Calculated properties

| crystal | symmetry | system | theory | remark | result |
|---|---|---|---|---|---|
| ordered In0.5Ga0.5S | R3m, rhombohedral | sheet, 1 layer | SevenNet-l3i5+D3(BJ) (machine-learned potential) | - | formation energy -0.58 eV per atom |
| Pb2SSe | R-3m | - | DFT-PBE | - | formation energy -0.63 eV per atom |
| NbVN2(11-20) slab | P-6m2, hexagonal | 5.7 Å film | DFT-PBEsol | - | magnetic moment 0.14 μB per atom |
| ZnS | - | (110) film, about 10 Å thick, with Te for the outermost S | HSEsol | - | calculated band gap 1.98 eV |
| TiZrPbSrO6 | Pmm2, orthorhombic | - | MACE-MPA-0+D3(BJ) (machine-learned potential) | - | highest zone-centre vibration of the computed cell 759.6 cm⁻¹ |
| RhLi | P-6m2, hexagonal | neutral Li vacancy, 36-atom cell | DFT-PBE | doubtful | density of states within about 0.4 eV of the Fermi level 0.716 states/eV per atom |
| PbAuY(110) slab | F-43m, cubic | 7.1 Å film | revPBE | doubtful: it includes the strain energy of another functional's geometry | surface energy 0.85 J/m² |
| δ-MoN | P63mc | V substituting for Mo (site 2 of 2), 1 in 16 | DFT-PBEsol | - | density of states within about 0.4 eV of the Fermi level 0.426 states/eV per atom |
| SnSSe | Pm, monoclinic | sheet, 2 layers | HSE06@PBE | - | electron affinity 5.06 eV |
| bulk Janus 3R-MoSSe | - | sheet, 1 layer | PBE+D3(BJ) | - | formation energy -0.73 eV per atom |
| SnHfS4 | P2/m, monoclinic | sheet, 1 layer | r2SCAN+D3(BJ) | - | cleavage energy 0.30 J/m² |
| ordered In0.5Ga0.5O | R3m, rhombohedral | sheet, 2 layers | HSE06@PBE | - | calculated smallest direct gap 1.542 eV |
| Al2GaInN4 | Cm, monoclinic | neutral Ga vacancy (site 2 of 2), 32-atom cell, from the pure elements | DFT-r2SCAN | - | formation energy 7.29 eV |
| AuPS4(100) slab | I-4, tetragonal | 13.1 Å film | HSEsol | - | ionization energy 6.48 eV |
| GaIn2YN4(010) slab | Cm, monoclinic | 8.9 Å film | DFT-PBE | - | calculated smallest direct gap 0.623 eV |
| molybdenum phosphide | Amm2, orthorhombic | neutral P self-interstitial, under +2% of biaxial strain in the (10-10) plane, 32-atom cell | DFT-PBE | - | largest shift of a host atom 0.346 Å |
| ordered Al0.75In0.25N | Pmmm, orthorhombic | - | DFT-PBEsol | - | highest zone-centre vibration of the computed cell 725.9 cm⁻¹ |
| Mo2S3Se | Pmn21 | neutral Mo vacancy (next to 3 S and 3 Se), 24-atom cell | PBE+D3(BJ) | - | mean outward shift of the defect site's first shell of neighbours -0.060 Å; largest shift of a host atom 0.429 Å |
| rhombohedral aluminum carbide | - | Si incorporated on the Al sublattice (site 1 of 2), 1 in 16 | DFT-r2SCAN | doubtful | net spin moment of the cell 0.125 μB; largest spin moment on one atom 0.002 μB |
| manganese antimonide(11-20) slab | P63/mmc, hexagonal | 4.0 Å film | DFT-PBEsol | - | work function 4.48 eV |
| Cu3Au-type Ir3Ta | - | neutral Ir vacancy, 32-atom cell, Ir-rich | DFT-r2SCAN | - | formation energy 3.45 eV |
| chalcopyrite silver indium telluride(110) slab | - | 9.1 Å film | WC | - | ionization energy 5.20 eV |
| CaSO4 | F-43m | - | PBEsol+D3(BJ) | - | calculated smallest direct gap 5.494 eV |
| ordered CdS0.8Se0.2 | Cm, monoclinic | - | DFT-PBEsol | - | lattice constant a 13.81 Å; lattice constant b 4.163 Å; lattice constant c 10.20 Å |